Calculated properties

| compound | symmetry | method | result |
|---|---|---|---|
| VRh2Al3 | P4/mmm | DFT (r2SCAN) | interband imaginary permittivity ε″ at 0.5 eV 32; interband imaginary permittivity ε″ at 0.75 eV 29; interband imaginary permittivity ε″ at 1 eV 21; interband imaginary permittivity ε″ at 1.25 eV 22; interband imaginary permittivity ε″ at 1.5 eV 25; interband imaginary permittivity ε″ at 2 eV 21 |
| Ba2Pt3Si5 | Ibam, #72 | DFT (r2SCAN) | interband imaginary permittivity ε″ at 3 eV 10; interband imaginary permittivity ε″ at 5 eV 7.6 |
| MoPd4Cu | Pmmm, #47 | DFT (r2SCAN) | interband imaginary permittivity ε″ at 0.5 eV 58; interband imaginary permittivity ε″ at 0.75 eV 52; interband imaginary permittivity ε″ at 1 eV 66; interband imaginary permittivity ε″ at 1.25 eV 51; interband imaginary permittivity ε″ at 1.5 eV 43; interband imaginary permittivity ε″ at 2 eV 37 |
| SnP2 | Cmmm | DFT (r2SCAN) | interband imaginary permittivity ε″ at 0.5 eV 5.0; interband imaginary permittivity ε″ at 0.75 eV 5.5; interband imaginary permittivity ε″ at 1 eV 5.6; interband imaginary permittivity ε″ at 1.25 eV 7.9; interband imaginary permittivity ε″ at 1.5 eV 13; interband imaginary permittivity ε″ at 2 eV 17 |
| HfNbSi | I4/mmm, #139 | DFT (r2SCAN) | interband imaginary permittivity ε″ at 3 eV 17; interband imaginary permittivity ε″ at 5 eV 11 |
| Ca4Ir2Zn3 | C2/m, #12 | DFT (r2SCAN) | interband imaginary permittivity ε″ at 0.5 eV 55; interband imaginary permittivity ε″ at 0.75 eV 45; interband imaginary permittivity ε″ at 1 eV 32; interband imaginary permittivity ε″ at 1.25 eV 21; interband imaginary permittivity ε″ at 1.5 eV 19; interband imaginary permittivity ε″ at 2 eV 12 |
| Chevrel-phase NdMo6Se8 | - | DFT (r2SCAN) | interband imaginary permittivity ε″ at 3 eV 13; interband imaginary permittivity ε″ at 5 eV 13 |
| LaRh6Ge3Si | P-6m2, #187 | DFT (r2SCAN) | interband imaginary permittivity ε″ at 0.5 eV 30; interband imaginary permittivity ε″ at 0.75 eV 42; interband imaginary permittivity ε″ at 1 eV 34; interband imaginary permittivity ε″ at 1.25 eV 26; interband imaginary permittivity ε″ at 1.5 eV 25; interband imaginary permittivity ε″ at 2 eV 23 |
| Cu4ZnAl3 | Pmma, #51 | DFT (r2SCAN) | interband imaginary permittivity ε″ at 3 eV 14; interband imaginary permittivity ε″ at 5 eV 6.1 |
| La3RuAl3Si2 | P-62m, #189 | DFT (r2SCAN) | interband imaginary permittivity ε″ at 0.5 eV 27; interband imaginary permittivity ε″ at 0.75 eV 16; interband imaginary permittivity ε″ at 1 eV 14; interband imaginary permittivity ε″ at 1.25 eV 22; interband imaginary permittivity ε″ at 1.5 eV 17; interband imaginary permittivity ε″ at 2 eV 21 |
| LaCuAl5 | P4/mmm, #123 | DFT (r2SCAN) | interband imaginary permittivity ε″ at 3 eV 16; interband imaginary permittivity ε″ at 5 eV 6.3 |
| FePt5Ag2 | I4/mmm, #139 | DFT (r2SCAN) | interband imaginary permittivity ε″ at 0.5 eV 103; interband imaginary permittivity ε″ at 0.75 eV 65; interband imaginary permittivity ε″ at 1 eV 70; interband imaginary permittivity ε″ at 1.25 eV 53; interband imaginary permittivity ε″ at 1.5 eV 37; interband imaginary permittivity ε″ at 2 eV 27 |